non-crystalline In–Ga–Zn oxide with [In]:[Ga]:[Zn] = 5:1:6, O atom (neighbours Ga at 1.85 Å (which has 4 O), Zn at 2.10 Å (4 O), Zn at 2.11 Å (4 O), In at 2.48 Å (6 O); 1.64 Å from the defect) at an O vacancy (charge +2; the missing O was bonded to 1 In, 1 Ga and 2 Zn; nearest metals Zn at 1.9 Å, Zn at 2.2 Å, Ga at 2.4 Å, In at 2.6 Å and Zn at 3.1 Å) / r²SCAN ΔSCF (remark: not checked against measurements; a learned potential made the glass; without the cell's charged background, about 0.2 eV higher per unit of positive charge) / O 1s core-level shift (CLS) from the mean O binding energy in the pristine film 0.64 eV
abstraction reaction OH + Sc(N(CH₃)₂)3 → Sc(CH₃NCH₂)(N(CH₃)₂)2 + H₂O (gas phase) / PW6B95-D3(BJ)//ωB97X-D3(BJ) (remark: the same calculation in ωB97M-V missed its lab check on transition metals' reaction enthalpies) / ΔH_rxn at 298 K -155.2 kJ/mol
PtAl2 (space group Fm-3m), Hf on Al's site, rich limits set by the pure elements or spontaneous vacancies, ignoring other compounds / r²SCAN (remark: not checked against measurements) / Hf impurity formation energy in the Pt-rich limit, referenced to bulk Hf -1.06 eV / Hf impurity formation energy in the Al-rich limit, referenced to bulk Hf 0.39 eV
monoclinic HfO₂, space group P21/c, anion-doped with carbon (1.56% of anion sites) and containing 1.56% compensating oxygen vacancies, Hf₃₂CO₆₂ supercell, cell shape and volume relaxed to zero stress / r²SCAN+rVV10 / ECN(Hf) 6.6 / average length of bonds to Hf 2.126 Å / ECN(O) 3.4 / average length of bonds to O 2.127 Å / ECN(C) 3.9 / average length of bonds to C 2.140 Å
(101̄4) surface of MnCl₂, reaction Mn* + Cl* + CH3OH(g) → Mn(OCH3)* + HCl(g) at a top Mn atom (originally bonded to 5 Cl), 1.58 nm² slab cell / RPBE//r²SCAN+rVV10 (remark: not checked against measurements) / reaction energy of the ligand's uptake 0.61 eV
zinc-blende SiC (3C, F-43m) with 3.12% Se substitution on the C sublattice (1.5×10²¹ dopants/cm³), regularly spaced neutral dopants, constrained to the pristine r2SCAN cell, no SO coupling / HSE06 on r²SCAN geometries (remark: not checked against measurements) / VBM shift upon doping, with host-core alignment -0.082 eV / valence-band-edge spectral weight after doping 99 % / selenium character of the valence band edge 3.2 % / ΔE_CBM (doped minus undoped, host cores aligned) -0.255 eV / unfolded spectral weight of the conduction band minimum 99 % / projection of the CBM state onto Se 2.8 %
the reaction N2* → 2 N* on Si-terminated Mo5Si3(110) / harmonic transition-state theory on rev-vdW-DF2 (remark: this method missed its lab check on barriers) / log₁₀ of the forward rate constant k_f (s⁻¹) at 200 °C -0.6 / log₁₀ of the forward rate constant k_f (s⁻¹) at 300 °C 1.6 / log₁₀ of the forward rate constant k_f (s⁻¹) at 400 °C 3.2 / log10 of the reverse rate constant in s⁻¹ at 300 °C, per site at unit coverages -10.2 / common logarithm of the reaction probability per molecule striking the surface from the gas at 300 °C -10.0
the aqueous cleavage of the Ge-O bond of GeF3-OSi(OH)3 (a cluster model of a silicate of Ge) by H3PO4, 3 further explicit waters, etchant at 1 mol/L, associative path / ωB97M-V/C-PCM//B3LYP-D4 (remark: this method missed its lab check; no saddle was found, so a constrained structure stands in for it) / free energy of the Ge–O bond-forming transition state TS1 relative to the isolated reactants at 25 °C 14.3 kJ/mol
Ru (space group P6₃/mmc), interstitial-interstitial N–O complex, 96-atom host supercell / r²SCAN (remark: not checked against measurements) / binding energy E_b in the most energetically favorable arrangement identified (positive values indicate attraction) 0.017 eV
MoSi₂ (space group I4/mmm), B bound to the Mo vacancy / PBEsol on rescaled r²SCAN geometries (remark: not checked against measurements) / log10 of the vacancy-to-host-atom ratio at which half of the boron is trapped at 100 °C -9.1 / log10 of the vacancy-to-host-atom ratio at which half of the boron is trapped at 400 °C -5.5 / log10 of the vacancy-to-host-atom ratio at which half of the boron is trapped at 800 °C -3.8
corundum (Al₂O₃), K substitutional on Al, μ_i = μ_i(pure element) for every species / HSE (remark: not checked against measurements) / energy of formation for net charge +2 with the electron chemical potential at the VBM 10.39 eV / energy of formation for net charge +1 with the electron chemical potential at the VBM 10.71 eV / energy of formation for net charge 0 with the electron chemical potential at the VBM 12.20 eV
Ge(100)-(2×1):Cl (one Cl per dimer atom) with 18.8 O per nm² adsorbed, reaction O(g) → O(surface), 1.28 nm² slab cell / HSE06//r²SCAN+rVV10 (remark: r2SCAN+rVV10 missed its lab check on metals; a rebuilt layer, which a real surface needn't reach) / avg. reaction energy, zero to current coverage -5.09 eV
H-terminated Si(110) (apart from the reaction site), band of the scissor of AsH2 bonded to Ge (one mode per cell) at the reacting site after the step AsH3(g) → AsH2* + H* (at two bonded surface atoms (bare Ge and bare Ge)), 1.3 nm² per periodic cell / GGA-PBEsol (remark: not checked against measurements; the product may have lower forms) / surface-normal component of the infrared intensity per cell 0.0 km/mol
PbSnSeTe in SnS-type monolayer form, Sn and Se up, Pb and Te down, with the polar displacement turned along the zigzag axis, on the polar form's lattice / r²SCAN+rVV10 (remark: not checked against measurements) / energy relative to the polar phase 72.26 meV per 4-atom cell
gas-phase reaction ScCl₂I + HI → ScClI₂ + HCl / ωB97X-D3(BJ) / bond length r(Sc–Cl) (reactant 1, reacting bond) 2.26 Å / Mayer bond order (MBO) of the reactive Sc–Cl bond in the first reactant 1.11 / Hirshfeld charge q_Sc in reactant 1 0.62 e / bond distance d(H–I) (reactant 2, reacting bond) 1.61 Å / Mayer bond order in reactant 2 of the H–I bond involved in the reaction 0.99
the aqueous cleavage of the Si-Si bond of SiH2(OH)-SiH3 (a cluster model of silicon) by HF2⁻ with NH4⁺, 3 further explicit waters, etchant at 1 mol/L, its parts already together, associative path / ωB97M-V/C-PCM//B3LYP-D4 (remark: this method missed its lab check) / ΔG(separated reactants → product complex) at 25 °C -108.8 kJ/mol
quartz (SiO₂) (space group P3₂21), C substitutional on Si paired with a Ge substitutional on Si, spin-polarized, total moment 1 μB at charge state -1 and 0 μB at charge state -2 / DD-r²SCAN + one-dimensional multiphonon theory with HSE06 coupling (remark: one charge is never the lowest (negative U); the same atoms are lower as another defect; the repulsion is overstated; such values missed their lab check badly, and real capture can be far faster) / direct multiphonon electron capture cross-section at 300 K, charge state -1 1.7e-18 cm²
glassy InGaZnO₄, O atom (bonded to 2 In and 2 Zn; 2.61 Å from the defect) at an O vacancy with one H 2.4 Å away (charge -1; as H on metal; the missing O was bonded to 3 In and 1 Ga; the metals nearest to the vacant site are Ga at 1.4 Å, In at 1.9 Å, In at 2.1 Å, In at 2.5 Å and Ga at 3.4 Å) / r²SCAN (remark: such values missed their lab check; a learned potential made the glass; it may ionize in a larger cell; metals trap two of the electrons, and in HSE06 such forms are almost never as stable as charge +1) / electric quadrupole coupling constant C_Q of the O-17 nucleus 4.04 MHz / asymmetry parameter η of the electric field gradient tensor 0.75
GaMe3 adsorbed on 4H-SiC(000-1), with one H on each top C atom, adsorbed without dissociation, 1.02/nm² / r²SCAN+rVV10 / E_def,surf 0.00 eV / ΔE_def of the adsorbate 0.01 eV / interaction energy of the deformed adsorbate and surface -0.46 eV / E_ads,nl (nonlocal dispersion part of the adsorption energy) -0.32 eV
V_O near the SiO₂/Si₀.₅Ge₀.₅(001) interface, Si₀.₅Ge₀.₅ strained to Si, 0.9 Å into the Si0.5Ge0.5 from interface 1, total charge 0, reaction: Si-Si + HF → Si-F + H-Si / r²SCAN+rVV10 + transition-state theory with a kT/h prefactor (remark: one path at one site in one model; not checked against measurements) / common logarithm of the zero-point-corrected back-reaction rate in s⁻¹ at 125 °C -17.4 / common logarithm of the zero-point-corrected back-reaction rate in s⁻¹ at 400 °C -4.8
monoclinic HfO₂, space group P21/c, anion-doped with nitrogen (3.12% of anion sites) and containing 1.56% compensating oxygen vacancies, Hf₃₂O₆₁N₂ supercell in its lowest-energy orientation, clamped to the +2% biaxially strained (111) plane of the polar phase / HSE06 on r²SCAN+rVV10 geometries (remark: not checked against measurements) / ΔE_HOMO relative to the polar Pca2_1 film, aligned at the anions 0.03 eV / conduction band edge relative to that of the polar Pca21 film, with levels aligned at the anions 0.02 eV
anatase TiO₂ (space group I4₁/amd), N diffusing interstitially, path: the lowest for long-range travel within one plane, charge -1 / r²SCAN (remark: it may have changed its form; not checked against measurements) / migration barrier E_m (ε_biaxial = +2%, (001) plane) 1.995 eV
decomposition of Al(C2H5)2(Cp)* into Al(C2H5)(Cp)* and C₂H₅* on Al/Ru-terminated RuAl(110) / harmonic transition-state theory on rev-vdW-DF2 (remark: this method missed its lab check on barriers; an adsorbate's ring lies on the surface, and has nearly left its metal) / log₁₀ of the forward rate constant k_f (s⁻¹) at 200 °C 11.9 / log₁₀ of the forward rate constant k_f (s⁻¹) at 300 °C 12.1 / log₁₀ of the forward rate constant k_f (s⁻¹) at 400 °C 12.3 / log10 of the reverse rate constant in s⁻¹ at 300 °C, per site at unit coverages 9.1
Nb-doped Ti(0001) (one substitutional dopant, site 4.5 Å below the surface) / r²SCAN+rVV10 on rescaled rev-vdW-DF2 geometries (remark: the same calculation in rev-vdW-DF2 missed its lab check on pure metals; magnetic, but relaxed without spin) / substitutional formation energy E_form (Nb supplied by solid niobium, Ti removed to solid titanium) 0.34 eV
missing O atom near the interface of a HfO₂ film on GaN(0001), 3.0 Å inside the a-HfO₂ layer, measured from interface 1 with the Ga-face (0001) of GaN, site bonded to 3 Hf atoms, with the Fermi level at the GaN VBM and the O₂ molecule as the chemical-potential reference / r²SCAN (remark: one site in one model; includes a wider rearrangement of the stack; the defect moves or rebonds away from this site; not checked against measurements) / defect formation energy in charge state +1 2.72 eV
SiO2 on diamond(111), mean line of the regular Si atoms inside the amorphous SiO2 in a stack / PBEsol on HSE06 geometries (remark: one small model of the interface; the frozen core made Si's shifts 12% too large in test molecules) / site-to-site standard deviation of the initial-state Si 2p binding energy shift 0.12 eV
wurtzite AlN (space group P63mc), Sn on Al's site, charge 0, spin 1/2, about Cs symmetry, nucleus: Al with 4 N at 1.89 to 1.90 Å, 5.22 Å from the atom with the most spin / DD-PBE0 on HSE06 geometries (remark: this charge is never the stable one) / quadrupole coupling constant C_Q(²⁷Al) 1.82 MHz / Voronoi atomic spin population ρ 0.003 electrons
gas-phase protolysis Ti(CH₃CH(CH₃)O)4 + HCl → Ti(CH₃CH(CH₃)O)3Cl + CH₃CH(CH₃)OH / transition-state theory with Eckart tunneling on r²SCAN-D4//ωB97X-D3(BJ) (remark: the same calculation in ωB97M-V missed its lab check on rates; overstated, as the saddle lies below the reactants) / base-10 logarithm of the limiting high-pressure rate constant k_∞ in cm³ molecule⁻¹ s⁻¹ at 100 °C -9.5 / base-10 logarithm of the limiting high-pressure rate constant k_∞ in cm³ molecule⁻¹ s⁻¹ at 200 °C -9.9 / base-10 logarithm of the limiting high-pressure rate constant k_∞ in cm³ molecule⁻¹ s⁻¹ at 300 °C -10.4 / base-10 logarithm of the limiting high-pressure rate constant k_∞ in cm³ molecule⁻¹ s⁻¹ at 400 °C -10.9
beta-Ga2O3 (space group C2/m), Tc on Ga's site, charge +2, spin 1, on the Ga site with 6 O at a mean 2.00 Å, about C1 symmetry, nucleus: Ga with 4 O at 1.82 to 1.87 Å, 3.39 Å from the atom with the most spin / DD-PBE0 on HSE06 geometries / ⁶⁹Ga nuclear quadrupole coupling eQV_zz/h 21.2 MHz / Voronoi atomic spin population ρ 0.006 electrons
Mo₂C (space group Pbcn), Mg at an interstitial site / optB86b-vdW on r²SCAN geometries (remark: not checked against measurements) / solution energy of Mg relative to bulk Mg 5.47 eV
α-AlF₃(011̄2) with an added AlF₃ monomer, reaction Al* + 3 F* + Htfac(g) → AlF2(tfac)(g) + HF(g) (tfac = trifluoroacetylacetonate) at the added Al atom (originally bonded to 5 F), 1.92 nm² slab cell / rev-vdW-DF2//r²SCAN+rVV10 (remark: r2SCAN+rVV10 missed its lab check on which materials etch) / net reaction energy per atom removed 1.97 eV
MgZnO2 (Pmc21) with Ce on 12.5% of the Zn sites (2.6×10²¹ cm⁻³), ordered alloy, periodic array of neutral dopants, at the undoped r2SCAN lattice, no spin-orbit coupling / HSE06 on r²SCAN geometries (remark: not checked against measurements) / ΔE on doping, lowest split VBM level (majority spin) -0.514 eV / weight of the valence band maximum (VBM) state in its lowest split level, majority spin 10 % / doping-induced energy shift of the second-lowest VBM sublevel, majority spin -0.094 eV / spectral weight of the 2nd-lowest sublevel of the split VB edge for majority spin 74 %